dissociation of adsorbed Al(C2H5)F into Al(C2H5)* and F* on Al-terminated Al3Ti(110) was studied in optB88-vdW//rev-vdW-DF2 (remark: the same calculation in rev-vdW-DF2 missed its lab check), where its transition-state energy relative to the adsorbed reactant equals 0.52 eV.
decomposition of adsorbed Al(CH3)F2 to adsorbed AlF2 and adsorbed CH3 on Al/Ni-terminated NiAl(110) was studied in rev-vdW-DF2 (remark: this method missed its lab check), where its transition-state energy relative to the adsorbed reactant equals 0.87 eV and its TS energy vs. gas-phase reactant equals -0.87 eV.
Within RPBE//rev-vdW-DF2, dissociation of adsorbed SiClI into SiI* and Cl* on Si-terminated TaSi2(10-12) is found to have a transition-state energy relative to the adsorbed reactant of 0.41 eV.
Within rev-vdW-DF2, the SiClF* → SiCl* + F* step on the Si-terminated RhSi(011) slab (MnP prototype, axes b < a < c) (remark: this method missed its lab check) is found to have a transition-state energy relative to the adsorbed reactant of 0.45 eV.
*AlHI → *AlH + *I over Cu(111) was studied in r2SCAN+rVV10//rev-vdW-DF2 (remark: the same calculation in rev-vdW-DF2 missed its lab check; an adsorbate has partly split), where its transition-state energy relative to the adsorbed reactant equals 0.05 eV.
Within rev-vdW-DF2, *CH3CHNHCH3 → *CH3CNHCH3 + *H over Ru(0001) (remark: this method missed its lab check) is found to have a transition-state energy relative to the adsorbed reactant of 0.30 eV.
the reaction Sc(MeCp)* → Sc* + (MeCp)* on Al/Sc-terminated Al3Sc(111) was studied in rev-vdW-DF2 (remark: this method missed its lab check; a much lower path may exist; DFT didn't follow the whole path), where its transition-state energy relative to the adsorbed reactant equals 2.02 eV.
the reaction CH3CH2CH2* → CH3CH2CH* + H* on Ni/Si-terminated NiSi(111) was studied in r2SCAN+rVV10//rev-vdW-DF2 (remark: the same calculation in rev-vdW-DF2 missed its lab check; the barrier may be too low, as DFT didn't follow the whole path), where its transition-state energy relative to the adsorbed reactant equals 1.35 eV.
the reaction Si2Cl6* → 2 SiCl3* on Si-terminated NbSi2(10-12) precovered with 3.9 CH3O per nm² (slab cell with a surface area of 1.53 nm²) was studied in r2SCAN+rVV10//rev-vdW-DF2 (remark: the same calculation in rev-vdW-DF2 missed its lab check on clean surfaces' barriers; the surface itself rearranges; the layer rearranges into a higher form than its reference, and a lower one may exist; an adsorbed state may be short-lived; only an estimate, as no saddle converged), where its transition-state energy relative to the adsorbed reactant equals 0.96 eV.
Within optB88-vdW//rev-vdW-DF2, the decomposition of chemisorbed or physisorbed Al(CH3)F2 to surface-bound Al(CH3)F and F on Al/Co-terminated CoAl(110) (remark: the same calculation in rev-vdW-DF2 missed its lab check) is found to have a transition-state energy relative to the adsorbed reactant of 0.63 eV and a TS energy vs. gas-phase reactant of -1.12 eV.
the dissociation of SiHI* into SiH* and I* on Si-terminated hexagonal MoSi2(10-11) was studied in r2SCAN+rVV10//rev-vdW-DF2 (remark: the same calculation in rev-vdW-DF2 missed its lab check; the surface itself rearranges), where its transition-state energy relative to the adsorbed reactant equals 0.35 eV.
Within rev-vdW-DF2, the reaction MoF* → Mo* + F* on Mo(321) precovered with 5.4 F per nm² (slab cell with a surface area of 1.11 nm²) (remark: this method missed its lab check on clean surfaces' barriers; the layer rearranges into a higher form than its reference, and a lower one may exist) is found to have a transition-state energy relative to the adsorbed reactant of 0.64 eV.
decomposition of adsorbed CH2OH to adsorbed CH2 and adsorbed OH on the Rh(111) surface was studied in RPBE//rev-vdW-DF2, where its transition-state energy relative to the adsorbed reactant equals 1.05 eV.
the reaction Ir(MeCp)(chd)* → Ir(cyclo[CH2CHCHCHCHCH])(MeCp)* + H* on Ir(111) precovered with 7.4 O per nm² (1.61 nm² cell, chd: 1,3-cyclohexadiene) was studied in optB88-vdW//rev-vdW-DF2 (remark: the same calculation in rev-vdW-DF2 missed its lab check on clean surfaces' barriers; an adsorbed state may be short-lived), where its transition-state energy relative to the adsorbed reactant equals 0.32 eV.
SiO* → O* + Si* on Ni-terminated δ-Ni2Si(100) (b < a < c setting) was studied in optB88-vdW//rev-vdW-DF2 (remark: the same calculation in rev-vdW-DF2 missed its lab check), where its transition-state energy relative to the adsorbed reactant equals 0.79 eV and its TS energy vs. gas-phase reactant equals -1.54 eV.
Within rev-vdW-DF2, Al(CH3CH(CH2)CH3)Cl2* → AlCl2* + CH3CH(CH2)CH3* over the Al/Rh-terminated RhAl (110) surface (remark: this method missed its lab check; an earlier saddle may be higher) is found to have a transition-state energy relative to the adsorbed reactant of 0.35 eV and a TS energy vs. gas-phase reactant of -1.70 eV.